First-principles data

Task: estimate the transition-state theory on r²SCAN+rVV10 result for the reaction CCTBA → Co2(CO)5(C6H10)* + CO (CCTBA = dicobalt hexacarbonyl tert-butylacetylene) on OH-terminated amorphous SiO₂ (4.1 OH nm⁻²) (1.45 nm² cell, gas at 10 Pa) (remark: not checked against measurements; one patch of a glass that a learned potential made; the slab has a lower form).
Answer: Arrhenius activation energy for product desorption into the gas phase at 250 °C 0.16 eV, log10 of the pre-exponential factor for product desorption in s⁻¹ at 250 °C 14.0 and log10[k_des(product) (s⁻¹)] at 250 °C 12.5